Simulation summary

Crystal & Case & Functional & Remark & Result \\
\hline
a free-standing (-111) film of 6 cation layers cut from monoclinic (P21/c) HfO2 & bare, doped with 2 N for O and 1 O vacancy per 44 Å² cell, dopants in the outermost cation layer & r2SCAN+rVV10 & not checked against measurements & avg. bond-vector change (far from dopants) 0.00 angstrom \\
clean Co(0001) & reaction Mo(C6H6)2 → Mo(C6H6)* + C6H6*, 0.84 nm² cell & optB88-vdW//r2SCAN+rVV10 & not checked against measurements; a structure isn't fully relaxed & reaction energy with the products still adsorbed and the surface annealed, referenced to the separated reactants -2.55 eV \\
(101)-oriented α-cristobalite SiO$_{2}$ with a single-silanol surface concentration of 4.9 × 10¹⁴ cm⁻² & N atom (in C9H17HfN2O3; bonded to 2 C and Hf; accepting an H bond from O; one of 2 alike) of the adsorbed product of the step O-Hf(C5H5)(NMe2)2* + O3 → O-Hf(NMe2)2(C5H5O3)* (earlier: HfCp(NMe2)3 binds at O-H and loses NMe2 as HNMe2), coverage 0.61 per nm² & PBEsol ΔSCF on r2SCAN+rVV10 geometries & not checked against measurements; the product may have lower forms & N 1s BE shift with respect to N attached to 2 C and one Hf in the free CpHf(NMe2)3 molecule 0.48 eV \\
aniline adsorbed on Ru(0001), with a quarter layer of O in hcp hollows (2×2) & coverage 0.99 per nm², intact & RPA@PBEsol//r2SCAN+rVV10 & not checked against measurements & adsorption energy (negative if bound) -1.59 eV \\
bare Ru(0001) versus amorphous Si3N4 with 4.3 NH2 and 4.3 NH per nm² & initial uptake of tricarbonyl(2,3-dimethylbutadiene)ruthenium after the inhibitor bis(dimethylamino)dimethylsilane (100 Pa; a full layer wherever it stays), precursor at 10 Pa & transition-state theory on rev-vdW-DF2//r2SCAN+rVV10 (no better than guessing on published processes) & this method missed its lab check on sticking probabilities; first steps on ideal surfaces, not a film's selectivity; one patch of a glass that a learned potential made; the slab has a lower form; this approach missed its lab check on selectivity; uptake on Ru(0001) may be too high & log10 of the ratio of the uptake rate on Ru(0001) to that on Si$_{3}$N$_{4}$ at 150 °C -1.0; log10 of the ratio of the uptake rate on Ru(0001) to that on Si$_{3}$N$_{4}$ at 250 °C -1.3; log10 of the ratio of the uptake rate on Ru(0001) to that on Si$_{3}$N$_{4}$ at 350 °C -1.5 \\
aqueous Sn(OH)$_{3}$-OSn(OH)$_{3}$ + H$_{3}$PO$_{4}$ reaction (Sn–O cleavage, SnO$_{2}$ cluster model) & 3 further explicit waters, etchant at 1 mol/L, a path on which the metal first binds the new group & B3LYP-D4/C-PCM & this method missed its lab check; rough, as its top isn't a saddle; the metal has fewer neighbors than in many solids, so may react far more easily than its film; the metal may hold too few waters; ωB97M-V's barriers on metals are below measured ones; forms with a further bridge, which can be much lower, were left out & ΔG at 25 °C from the lower to the upper of the two points defining the ωB97M-V barrier 37.7 kJ mol⁻¹ \\
interface joining the (111) face of fcc copper to the (0001) face of hcp ruthenium & the lowest in energy of 3 small samples, listed from the bottom up, matched at 13:12 surface cells, strained by up to 1.4%, each crystal's close-packed rows turned from the last one's by 16°, with about 50% of the atoms exchanged at random between the two interfacial planes & r2SCAN + Landauer transport & this method missed its lab check on sharp joins of pure metals; the mixing is imposed, and needn't be stable & AR 0.982 fΩ m²; mean electron reflection probability for incidence from the lower Cu 47.7 %; average electron reflection coefficient, incident from the top Ru 66.4 %; G/A (Landauer) 0.5809 ×10¹⁵ S/m² \\
gas-phase dissociation Hf(OMe)4(CO)⁻ → Hf(OMe)3(CO)⁻ + OCH3 & - & ωB97M-V//ωB97X-D3(BJ) & not checked against measurements & energy of dissociation at 0 K 4.16 eV \\
amorphous In-Ga mixed oxide with a molar In-to-Ga ratio of 2:1 & In atom (neighbours O at 2.10, 2.12, 2.13 and 2.23 Å; H at 1.79 Å; nearest metal In at 3.27 Å; 1.79 Å from the defect) at an O vacancy holding one H (charge -1; as H on metal; the missing O was bonded to 2 In and 1 Ga; nearest metals In at 1.8 Å, In at 2.2 Å, Ga at 2.9 Å, Ga at 3.2 Å and Ga at 3.2 Å) & r2SCAN ΔSCF & not checked against measurements; a learned potential made the glass; it may ionize in a larger cell; metals trap two of the electrons, and in HSE06 such forms are almost never as stable as charge +1; without the cell's charged background, about 0.2 eV higher per unit of positive charge & In 3d XPS binding energy shift vs. the mean over In atoms in the defect-free film 0.17 eV \\
hydroxylated m-ZrO$_{2}$($\bar{1}$11), bridging OH coverage 4.5 nm⁻² & MoCl5 adsorbed on a full inhibitor layer of trimethoxy(propyl)silane (bound by Si(nPr)(OMe)3 + H* → SiC5H13O2* + CH4O; 2.3 per nm²), 1.33 nm² cell & transition-state theory on optB88-vdW//r2SCAN+rVV10 & not checked against measurements; with estimated vibrations & base-10 logarithm of the rate constant for desorption of the intact molecule in s⁻¹ at 250 °C 12.5 \\
gas-phase dissociation SiMe3(nBu) → SiMe3 + nBu & - & B2GP-PLYP-D3(BJ)//ωB97X-D3(BJ) & not checked against measurements & 0 K bond dissociation energy 3.74 eV \\
RuH$_{2}$(PF$_{3}$) adspecies on the Al termination of RuAl(100) & - & rev-vdW-DF2 & - & shortest adsorbate-to-substrate Ru–Al bond distance 2.44 angstrom; shortest Ru-Ru bond length at the adsorbate/surface interface 3.02 angstrom; shortest adsorbate-to-substrate H–Al bond distance 1.78 angstrom; Ru-P bond length of the adsorbed species 2.18 angstrom; F-P bond length of the adsorbed species 1.59 angstrom; Ru-H bond length of the adsorbed species 1.73 angstrom \\